First-principles data

According to HSE06 on r²SCAN geometries, Br-doped β-Ga<sub>2</sub>O<sub>3</sub> (C2/m, 2.78% of O sites substituted, 1.6×10²¹ cm⁻³) (periodic array of neutral dopants, site beside 3 Ga (1 of them tetrahedral), at the undoped r2SCAN lattice, no spin-orbit coupling) (remark: not checked against measurements; forms that distort the whole host were lower) has a shift of the valence band maximum on doping, referenced to the host atomic cores of 0.163 eV, a retained spectral weight at the valence band maximum (VBM) of 63 %, a bromine character of the valence band edge of 19 %, a conduction-band shift ΔE<sub>c</sub> relative to the undoped crystal, aligned at the host cores of -0.162 eV, a remaining spectral weight at the bottom of the conduction band of 96 % and a Br character of the CBM of 1.2 %. According to r²SCAN ΔSCF on r²SCAN+rVV10 geometries, a Co atom (bonded to 3 C and N, and to 2 Al and Ru of the surface) of intact adsorbed Co(CO)3(NO) on bare (110) face of RuAl (coverage 1.00 per nm²) (remark: its lab check passed, but had no case like this; its calibration, in a metal, may not carry over; at best metastable, as a reacted form is lower; less sure for a transition metal in a compound) has an E<sub>B</sub>(Co 2p3/2) (E<sub>F</sub> = 0, calibrated to one experimental line) of 778.98 eV. According to HSE06, Ge on Hf's site in HfZrO4 (Pc) (an ordered alloy, in its lowest form at each charge) (remark: not checked against measurements) has a lowest principal value of the force dipole tensor at defect charge q = 0 (positive when it dilates the crystal) of -8.0 eV, a middle principal value of the elastic dipole tensor P<sub>ij</sub> at q = 0 (positive = expands the crystal) of -3.6 eV and an elastic dipole tensor, max. principal value (q = 0, > 0 for expansion) of 6.8 eV. According to RPBE//r²SCAN+rVV10, the reaction O-H* + HfCp2Me2 → O-Hf(C5H5)2Me* + CH4 (HfCp2Me2 = bis(cyclopentadienyl)dimethylhafnium) on TiN(111) + 1 ML O (next-layer N sites) + 1/3 ML H (on O) (0.93 nm² cell) (remark: r2SCAN+rVV10 missed its lab check on barriers; a higher saddle may lie on the way) has an energy barrier with respect to the adsorbed state of 0.81 eV and an E<sub>TS</sub> − E(separated reactants) of 1.08 eV. According to HSE06 on r²SCAN+rVV10 geometries, wurtzite-structure GaN with 41.7% of its cation sites occupied by Sc ((0001) film at +3% biaxial strain, one quasi-random Ga28Sc20N48 cell, uniform polarization reversal through the layered hexagonal structure) has a calculated band-gap energy (at the transition state) of 2.89 eV. According to ωB97M-V/SMD//B3LYP-D4 with 12 explicit outer waters, Pd(C<sub>3</sub>H<sub>4</sub>N<sub>2</sub>)(OH)(H<sub>2</sub>O)<sub>2</sub>⁺ (aq) (square planar, singlet, ligand bound by 1 ring N, protonated at ring N; ligand, in any protonation state: imidazole) has a net IAO charge on the outer-sphere waters of 0.18 e. According to transition-state theory on rev-vdW-DF2 with r²SCAN+rVV10's prefactor, a single Al atom adsorbed on clean orthorhombic NiSi(010) (Pnma axes, b shortest) (remark: the same calculation in r2SCAN+rVV10 missed its lab check on barriers; probably depends on the cell's size; the thin slab distorts; the surface is metastable, as it has a lower form) has a Γ<sub>hop</sub> per path in the second easiest direction at 25 °C of 6.4e-07 s⁻¹, a Γ<sub>hop</sub> per path in the second easiest direction at 100 °C of 0.0045 s⁻¹, a Γ<sub>hop</sub> per path in the second easiest direction at 250 °C of 110 s⁻¹ and a Γ<sub>hop</sub> per path in the second easiest direction at 400 °C of 29000 s⁻¹. At the optB88-vdW//rev-vdW-DF2 level, the surface reaction MoHOCl<sub>3</sub>_ads → MoOCl<sub>3</sub>_ads + H_ads on single-crystal Mo(110) (remark: the same calculation in rev-vdW-DF2 missed its lab check; only an estimate, as no saddle converged) shows a forward barrier E<sub>a</sub>,fwd, referenced to the adsorbed reactant of 0.39 eV. At the B3LYP-D4/C-PCM level, the second intermediate in the aqueous oxidation of the In-As bond of In(OH)2(H2O)-AsH2 (a cluster model of InAs) by H2O2 (3 further explicit waters, etchant at 1 mol/L, multistep oxidation; at this point: with the bond whole and no new group other than water on the metal after the oxidant has split) shows a d(In–As) for the bond to the leaving group of 2.839 Å. At the r²SCAN+rVV10//rev-vdW-DF2 level, splitting of chemisorbed CH<sub>3</sub>C(CH)OH into adsorbed CH<sub>3</sub>C(CH)O and a hydrogen adatom on Si-terminated NiSi<sub>2</sub>(111) (remark: not checked against measurements) shows a reaction energy with each species adsorbed separately of -0.79 eV. According to r²SCAN+rVV10, the reaction O-H* + Ru(cymene)(chd) → O-Ru(chd)(cymene·H)* (Ru(cymene)(chd) = (1,3-cyclohexadiene)(p-cymene)ruthenium) on a-TiO<sub>2</sub> slab with 4.1 surface OH per nm² (1.46 nm² cell) (remark: one patch of a glass that a learned potential made) has a QTAIM charge of the reacting O atom at the transition state of -1.08 e, a QTAIM charge of the reacting H atom at the transition state of 0.42 e, a QTAIM charge of the reacting Ru atom at the transition state of 0.81 e and a QTAIM charge of the reacting C atom at the transition state of -0.15 e. According to HSE06 on r²SCAN geometries, a Ga atom (with a share of the trapped electrons; neighbours O at 1.87, 1.90 and 1.93 Å; nearest metal Zn at 2.53 Å; 1.55 Å from the defect) at an O vacancy (charge 0; the missing O was bonded to 1 Ga and 2 Zn; nearest metals Ga at 1.5 Å, Zn at 1.6 Å, Zn at 1.7 Å, Zn at 3.2 Å and Ga at 3.3 Å) in amorphous In-Ga-Zn oxide (In:Ga:Zn = 1:1:2) (remark: such values missed their lab check; a learned potential made the glass) has a ⁷¹Ga quadrupole coupling constant (C_Q) of -7.3 MHz and a quadrupolar asymmetry parameter η<sub>Q</sub> of 0.41. At the LAK level, N-for-O substitution in the TiN(001)/a-Ta<sub>2</sub>O<sub>5</sub>/TiN(001) stack (excess O: 5.2 nm⁻²) (2.0 Å from the electrode's outer plane at interface 1, at a site bonded to 1 Ta + 1 Ti, 8.6×10¹³ per cm²) (remark: one site in one model; not checked against measurements) shows a ΔE<sub>f</sub> at the gate-electrode Fermi level, N<sub>2</sub> and O<sub>2</sub> molecules as references of 3.64 eV. According to r2SCAN, a Mg-for-Hf substitution (MgHf) in monoclinic HfO<sub>2</sub> (net spin 0 μB at charge 0 and 1 μB at charge -1) (remark: one charge is never the lowest (negative U); the host also self-traps holes; such energies were too low in their lab check) has a Franck-Condon photoionization energy for hole release from charge 0 of 4.54 eV. At the r2SCAN level, ZnO (P6<sub>3</sub>mc, no. 186) (wurtzite structure, in tension along [0001], other stresses relaxed) shows a length of the most stretched Zn–O bond at 0% tensile strain of 1.982 Å, a length of the most stretched Zn–O bond at 1% tensile strain of 1.984 Å, a length of the most stretched Zn–O bond at 2.5% tensile strain of 1.989 Å, a length of the most stretched Zn–O bond at 5% tensile strain of 1.999 Å, a length of the most stretched Zn–O bond at 7.5% tensile strain of 2.016 Å and a length of the most stretched Zn–O bond at 10% tensile strain of 2.042 Å. According to RPBE on r²SCAN geometries, a Si-for-C substitution (SiC) in TaC (Fm-3m, no. 225) (rich limits set by the pure elements or spontaneous vacancies, ignoring other compounds) (remark: not checked against measurements) has a solution energy of Si under Ta-rich conditions, relative to bulk Si of 3.42 eV and a solution energy of Si under C-rich conditions, relative to bulk Si of 3.83 eV. According to HSE06, a Si dangling bond (backed by two N and one O) near the interface of Si4O5N2 on Si(001) (4.1 Å into the amorphous Si4O5N2 from interface 1, total charge 0, reaction: Si-F + H2O → Si-OH + HF) (remark: one path at one site in one model; an end point may not be fully relaxed; not checked against measurements) has an initial-state energy E<sub>IS</sub> referenced to the isolated neutral passivated dangling bond and H<sub>2</sub>O(g) of -0.04 eV and a transition-state energy E<sub>TS</sub> referenced to the isolated neutral passivated dangling bond and H<sub>2</sub>O(g) of 1.67 eV. According to rev-vdW-DF2, the reaction SiF3CH3* → CH3* + SiF3* on Si-terminated Mo3Si(110) (remark: not checked against measurements) has a reaction energy with each species adsorbed separately of -0.25 eV. At the ωB97M-V/C-PCM//B3LYP-D4 level, the conversion of HF and SiH<sub>3</sub>(GeH<sub>3</sub>) to SiH<sub>3</sub>F and GeH<sub>4</sub> in an aqueous medium (undissociated molecules at 1 mol/L in pure water, no explicit solvent) (remark: checked against only a few measurements) shows a G(products) − G(reactants) at 25 °C of -101.6 kJ mol⁻¹. According to LAK on r²SCAN geometries, an O atom (bonded to 2 In, 1 Ga and 1 Zn; 2.11 Å from the defect) at interstitial H (charge -1; as a hydroxyl; nearest metals Ga at 2.3 Å, In at 2.4 Å, Zn at 2.7 Å, In at 2.7 Å and Zn at 2.8 Å) in a-In–Ga–Zn–O with cation ratio In:Ga:Zn = 2:1:2 (remark: such values missed their lab check; a learned potential made the glass; it may ionize in a larger cell; metals trap two of the electrons, and in HSE06 such forms are almost never as stable as charge +1) has a ¹⁷O quadrupolar coupling constant C_Q of -3.10 MHz. According to r²SCAN+rVV10//rev-vdW-DF2, the reaction Ni(iPr-amd)2* → Ni(iPr-amd)* + iPr-amd* on Al/Ni-terminated NiAl(110) precovered with 0.6 iPr-amd per nm² (1.64 nm² cell, iPr-amd: N,N'-diisopropylacetamidinate) (remark: the same calculation in rev-vdW-DF2 missed its lab check on clean surfaces' barriers; the barrier may be far too high, as the top wasn't joined to the reactant; no saddle, as the path falls straight to the products; the top lies below the separated reactants or products) has a ΔE<sub>max</sub> of the proposed path vs. adsorbed reactant of -0.06 eV. At the ωB97X-D3(BJ) level, gaseous AuCl2⁺ (triplet, cation of: gold dichloride) (remark: a ground state's spin is unsure) shows a Hirshfeld charge on Au of 0.52 e, a net charge on each Cl atom from Hirshfeld population analysis of 0.24 e, an Au Hirshfeld spin population of 0.43 and a Hirshfeld ρ<sub>s</sub> per Cl atom of 0.78. At the DD-PBE0 on HSE06 geometries level, a P-for-N substitution (PN) in AlN (charge +3, spin 1/2, about C1 symmetry, nucleus: Al with 4 N at 1.87 to 2.01 Å, 3.06 Å from the atom with the most spin) (remark: a lower, rearranged state exists; the isotropic part lacks core polarization) shows an isotropic component of the aluminum-27 hyperfine interaction of 12.5 MHz and an axial part b of the aluminum-27 hyperfine interaction (A∥ = A<sub>iso</sub> + 2b) of 1.76 MHz. According to B2GP-PLYP-D3(BJ)//ωB97X-D3(BJ), gaseous Lu(OH) (name: hydroxolutetium) (remark: not checked against measurements) has a vertical ionization energy of 6.59 eV and an AIE of 6.57 eV.